Calculated properties

clean C54-TiSi₂(001), C atom (bonded to 2 C and N) of intact adsorbed aniline, adsorption density 0.64 nm⁻²
functional: RPBE ΔSCF on r²SCAN+rVV10 geometries
remark: not checked against measurements; the thin slab distorts; the surface is metastable, as it has a lower form; a bond of the surface opens
core-level C 1s binding-energy shift (relative to C bonded to N and 2 C in gaseous aniline, after adding the adsorbate-free surface's work function): -1.68 eV

amorphous oxide of In and Ga in the atomic ratio 3:1, O atom (neighbours Ga at 1.86 Å (which has 4 O), In at 2.09 Å (6 O), In at 2.15 Å (6 O); 3.41 Å from the defect) at an O vacancy (charge +2; the missing O was bonded to 3 In and 1 Ga; nearest metals In at 2.4 Å, In at 2.4 Å, In at 2.7 Å, Ga at 3.0 Å and Ga at 3.5 Å)
functional: r²SCAN ΔSCF
remark: not checked against measurements; a learned potential made the glass; includes a lasting rearrangement of the glass; without the cell's charged background, about 0.2 eV higher per unit of positive charge
O 1s core-level binding energy shift relative to the O average in the defect-free film: -0.05 eV

monoclinic polymorph of HfO₂ (space group P21/c), in-plane lattice fixed to the polar phase's (011) plane at -3% biaxial strain, most stable orientation of this phase
functional: r²SCAN+rVV10
remark: not checked against measurements
mean static k value at fixed strain: 18.4
static permittivity normal to the film (at fixed strain, with its long axis at about 45° to the film's normal, its twofold axis in the film's plane and the normal within its acute angle): 16.6
mean electronic dielectric constant: 4.55
minimum principal value of the static relative permittivity tensor at fixed strain: 14.7
intermediate principal static dielectric constant at constant strain: 18.3
highest principal static k value at fixed strain: 22.2

reaction cyclo[C(CH2CH3)CH(O)CHCHCHCH]* → PhEt* + O* on Ru(10-15), PhEt: ethylbenzene
functional: optB88-vdW//rev-vdW-DF2
remark: not checked against measurements
reaction energy for separately adsorbed reactants and products: -1.44 eV

α-AlF₃ (112̄0), reaction Al(PMe3)* + 3 F* → Al vacancy + AlF3(PMe3)(g) at a top Al atom (originally bonded to 5 F), 1.39 nm² supercell
functional: r²SCAN+rVV10
remark: not checked against measurements
etch product desorption energy: 4.40 eV

wurtzite-structure Al₀.₇₅Sc₀.₂₅N with 8.33% of its cation sites occupied by Gd, fully relaxed, one Al₃₂Sc₁₂Gd₄N₄₈ SQS, uniform switching through the layered hexagonal (P6_3/mmc) structure
functional: DFT (PBEsol)
remark: the same calculation in r2SCAN+rVV10 missed its lab check; real films switch at far lower fields
ideal coercive field from the steepest point of the switching energy profile, forward: 13.9 MV/cm
homogeneous-switching coercive field from the path's steepest slope, backward: 13.0 MV/cm

pristine RuAl (110) facet, O atom (bonded to C, and to Ru of the surface; O-C 1.18 Å, O-surface Ru 2.39 Å) of intact adsorbed W(CO)6, adsorption density 1.00 nm⁻²
functional: r²SCAN ΔSCF on r²SCAN+rVV10 geometries
remark: its lab check passed, but had no case like this; at best metastable, as a reacted form is lower
O 1s core-level binding energy relative to EF (calibrated against one experimental peak): 532.13 eV

CoCp2 adsorbed on hydroxylated monoclinic ZrO2(-111), with 4.5 bridging OH per nm², molecular adsorption, coverage 0.75 nm⁻²
functional: r²SCAN+rVV10
substrate deformation energy E_def,sub: 0.09 eV
deformation energy of the adsorbate: 0.03 eV
interaction energy between the distorted adsorbate and distorted surface: -1.06 eV
adsorption energy contribution from nonlocal vdW correlation: -0.48 eV

reaction BCl(PH₃)(g) + e⁻ → B(PH₃)⁺(g) + Cl⁻(g) + e⁻
functional: CCSD(T)//ωB97X-D3(BJ)
remark: not checked against measurements; a ground state's spin is unsure; the neutral has a lower form
thermodynamic threshold (T = 0 K): 8.01 eV

Ir(111) (clean surface), surface Ir atom (bonded to 9 Ir, and to Cl of the adsorbate; 0.1 Å above the adsorbate-free surface's top heavy atom; one of 2 alike) beside intact adsorbed TiCl4, adsorption density 0.98 nm⁻²
functional: r²SCAN+rVV10
Ir-Ir bond length (min): 2.70 Å
longest Ir-Ir bond distance: 2.78 Å
Ir–Cl bond length to the adsorbate: 2.41 Å

gaseous IrS3⁻, triplet, anion of: iridium trisulfide
functional: B2GP-PLYP-D3(BJ)//ωB97X-D3(BJ)
remark: the singlet is spin-contaminated, so the true gap is probably about twice this
electronic energy of the singlet state with respect to the triplet state: 0.29 eV

H₂O adsorbed on the (110) facet of Mo₃Si with Si as the terminating layer
functional: optB88-vdW//rev-vdW-DF2
remark: the same calculation in rev-vdW-DF2 missed its lab check
adsorption energy (negative values indicate binding): -0.60 eV

diamond cubic Si (Fd-3m), interstitial vanadium (V, which isn't a vacancy), charge 0, spin 5/2, about Td symmetry, nucleus: Si with 4 Si at 2.31 to 2.41 Å and 1 V at 2.49 Å, 2.49 Å from the atom with the most spin, mean of 4 alike
functional: r²SCAN on HSE06 geometries
remark: the ground state is unsure
atomic spin population (Voronoi partitioning): 0.165 electrons

Si0.5Ge0.5(100)-(2×1), with one H on each dimer atom, reaction AsH3 → AsH2* + H* (opening one of the surface's Si-Ge bonds), 1.22 nm² cell
functional: rev-vdW-DF2//r²SCAN+rVV10
remark: r2SCAN+rVV10 missed its lab check on barriers; one random arrangement of the alloy
activation barrier relative to the adsorbed state: 1.71 eV
transition-state level, with the zero of energy at the separated reactants: 1.50 eV

monoclinic (P21/c) HfO2 with Sn on 37.5% of the cation sites, stress-free, one quasi-random Hf20Sn12O64 cell
functional: r²SCAN+rVV10
remark: the monoclinic phase is strongly distorted
Q_Bader(Sn), mean: 2.60 e
Q_Bader(Hf), mean: 2.73 e
Q_Bader(O), mean: -1.34 e

initially bare NiAl(110), after adsorbing 8.7 Cl per nm², removal of one surface atom as NiCl2(g), 0.92 nm² cell
functional: rev-vdW-DF2//r²SCAN+rVV10
remark: not checked against measurements; an upper bound
lowest-energy removal cost among the sites examined, any ligands taken off the surface: 4.39 eV

the gas-phase dissociative ionization e⁻ + GeOI → GeI⁺ + O + 2 e⁻
functional: B2GP-PLYP-D3(BJ)//ωB97X-D3(BJ)
remark: not checked against measurements
thermodynamic threshold (T = 0 K): 11.21 eV

N dangling bond (backed by two Si) near the interface of SiO2 on Si3N4 (model 2), at a depth of 0.9 Å in amorphous Si₃N₄ from interface 2
functional: HSE06 hybrid DFT
remark: one site in one model; shallow levels aren't counted
equilibrium charge state for EF = E_VBM of a-Si₃N₄: 0.00 e
charge state of lowest formation energy at the conduction band minimum of amorphous Si₃N₄: -1 e

a-InGaZnO₄ (low density, 5.53 g/cc), O atom (bonded to 2 In and 2 Zn; to 2 In and 1 Zn without the defect; 2.89 Å from the defect) at an O vacancy (charge 0; the missing O was bonded to 1 In and 2 Ga; nearest metals Ga at 1.5 Å, In at 1.7 Å, Ga at 2.5 Å, Zn at 3.3 Å and In at 3.4 Å)
functional: HSE06 on r²SCAN geometries
remark: such values missed their lab check; a learned potential made the glass
nuclear quadrupole coupling constant C_Q of ¹⁷O: -2.95 MHz

bare Mo(110), Si atom (bonded to 4 Mo of the surface) of reacted SiCl2 (split into Si (on Mo) and 2 × Cl (on Mo)), coverage 0.89 per nm²
functional: r²SCAN+rVV10
remark: other products may be lower
length of the shortest bond from silicon to surface molybdenum: 2.43 Å
max. Si-Mo bond length (adsorbate-substrate): 2.77 Å
vertical distance above the highest heavy atom of the adsorbate-free surface: 1.8 Å

step RhCl(CO)₂* + O* → RhCl(CO)* + CO₂* on Rh(111) with a preadsorbed O coverage of 9.9 nm⁻², supercell area of 1.01 nm²
functional: harmonic transition-state theory on RPBE//rev-vdW-DF2
remark: the layer rearranges into a higher form than its reference, and a lower one may exist; the search may have missed a lower arrangement of the layer; the barrier may be too low, as DFT didn't follow the whole path; DFT didn't follow the whole path; may be too fast, as any rise to the separated fragments isn't counted
log10 of the forward rate coefficient in s⁻¹ per surface site at 200 °C, for unit coverages of the reactants: -0.3
log10 of the forward rate coefficient in s⁻¹ per surface site at 300 °C, for unit coverages of the reactants: 2.1
log10 of the forward rate coefficient in s⁻¹ per surface site at 400 °C, for unit coverages of the reactants: 3.7

wurtzite ZnO (P6₃mc), Vac_Zn, charge +1, spin 3/2, about C3v symmetry, nucleus: O with 4 Zn at 1.95 to 1.98 Å, 3.04 Å from the atom with the most spin, mean of 6 alike
functional: r²SCAN on HSE06 geometries
¹⁷O quadrupole coupling constant: -0.63 MHz
atomic spin population (Voronoi partitioning): 0.042 electrons

HF-adsorbed fluorinated rutile TiO₂(110) (rearranged, terminal + bridging F, 7.0 HF/nm²), reaction HF(g) → HF(surface, split or whole), 1.15 nm² supercell
functional: r²SCAN+rVV10
remark: not checked against measurements; a rebuilt layer, which a real surface needn't reach; sensitive to the slab's thickness
mean energy change of the reaction on going from zero to this coverage: -0.94 eV
incremental reaction energy, averaged from 5.2 per nm² up to this coverage: -0.74 eV

amorphous Si₃N₄ with NH₂ and NH surface densities of 4.3 and 4.3 nm⁻², etch step (*N)2(*NH)Si(NH2) + HF(g) + HF(g) → (*N)(*NH)SiF(NH2) + *NH + HF(g) (HF breaking the Si-N back bond (to *N), with a second HF as the proton's relay), four-coordinate Si site, Si-N = 1.71/1.71/1.81/1.85 Å in the initial state, 1.81 Å bond dissociates, 1.16 nm² periodic cell
functional: rev-vdW-DF2//r²SCAN+rVV10
remark: not checked against measurements; a lower adsorbed state, with the proton already passed, may exist; a proton is already shared or passed in the adsorbed state; one patch of a glass that a learned potential made; one site of one small amorphous model; the surface is metastable, as it has a lower form
simultaneous adsorption energy of both reactant molecules (below zero when bound): -1.69 eV